DFT results

## Sr₂TiSnO₆ (space group #87)
PET-MAD-S 1.6 (machine-learned potential) results
volume: 12.6 Å³ per atom

## hexagonal GeSb₄Te₇, (0001) plane strained biaxially by +1%
rev-vdW-DF2 results
volume: 31.9 Å³ per atom